Simulation summary

Calculations on barium zinc oxide (BaZn₂O₃) (No. 36) with r²SCAN+rVV10 yield a conduction-band effective mass of 0.32 m₀.

Calculations on BaGe₄O₉ (No. 150) with r²SCAN, without spin-orbit coupling, over all directions yield a conduction-band effective mass of 0.39 m₀.

With HSE06 with spin-orbit coupling where it matters, over all directions, we obtain for thallium neodymium sulfide (TlNdS₂) (No. 166) (carriers: electrons) (remark: without spin-orbit coupling) a conduction-band effective mass of 0.83 m₀.

With r²SCAN+rVV10, we obtain for SrHf(BO₃)₂ (No. 148) a conduction-band effective mass of 1.48 m₀.

With HSE06 with spin-orbit coupling where it matters, over all directions, we obtain for tetragonal PrVO₄ (No. 141) (remark: without spin-orbit coupling) a conduction-band effective mass of 1.06 m₀.

Calculations on cadmium gallium selenide (CdGa₂Se₂) (No. 166) with r²SCAN, over all directions yield a conduction-band effective mass of 0.19 m₀.

With r²SCAN+rVV10, we obtain for LaAsO₃ (No. 14) a conduction-band effective mass of 2.06 m₀.

With r²SCAN+rVV10, without spin-orbit coupling, over all directions, we obtain for mercury beryllium selenide (Hg₃BeSe₄) (No. 121) a conduction-band effective mass of 0.05 m₀.

Calculations on lanthanum zinc oxide (La₂ZnO₄) (No. 62) with r²SCAN, without spin-orbit coupling, over all directions yield a conduction-band effective mass of 0.63 m₀.

Calculations on SrCu2SiS4 (P3121) with DFT-r2SCAN yield a conduction-band effective mass of 0.52 m₀.

Calculations on holmium gallium oxide (Ho₃GaO₆) (No. 36) with HSE06 with spin-orbit coupling where it matters, over all directions (remark: without spin-orbit coupling) yield a conduction-band effective mass of 0.44 m₀.

With r²SCAN+rVV10, we obtain for KSn(SO₄)F (No. 2) a conduction-band effective mass of 1.12 m₀.

Calculations on CuInW2O8 (C2/c) with HSE06 with spin-orbit coupling where it matters, over all directions yield a conduction-band effective mass of 2.01 m₀.

With r²SCAN+rVV10, without spin-orbit coupling, over all directions, we obtain for perovskite CaTiO₃ (No. 62) a conduction-band effective mass of 0.92 m₀.

Calculations on orthorhombic LaInO₃ with r²SCAN+rVV10, without spin-orbit coupling, over all directions yield a conduction-band effective mass of 0.48 m₀.

With HSE06 with spin-orbit coupling where it matters, over all directions, we obtain for weberite-type Pr₃NbO₇ (remark: without spin-orbit coupling) a conduction-band effective mass of 2.67 m₀.

With HSE06 with spin-orbit coupling where it matters, over all directions, we obtain for InAsO₃ (No. 160) a conduction-band effective mass of 0.47 m₀.

With r²SCAN, without spin-orbit coupling, over all directions, we obtain for 2H-SiC (P63mc) a conduction-band effective mass of 0.36 m₀. Measurements on SiC (phase not stated) find an electron mass of 0.6 m_e (mean value).

With r²SCAN, without spin-orbit coupling, over all directions, we obtain for Ga₄GeS₄ (No. 205) a conduction-band effective mass of 0.22 m₀.

Calculations on Mg₂SnGeN₄ (No. 7) with DFT-r2SCAN yield a conduction-band effective mass of 0.24 m₀.

With r²SCAN+rVV10, without spin-orbit coupling, over all directions, we obtain for CdGa₄As₄S (No. 160) a conduction-band effective mass of 0.07 m₀.

With r²SCAN+rVV10, we obtain for NaScSnO4 (Pmc21) a conduction-band effective mass of 0.42 m₀.

With HSE06 with spin-orbit coupling where it matters, we obtain for Lu₂Te₄O₁₁ (No. 15) a conduction-band effective mass of 2.80 m₀.

With r²SCAN+rVV10, without spin-orbit coupling, over all directions, we obtain for stannite-type Ag₂ZnSnS₄ a conduction-band effective mass of 0.16 m₀.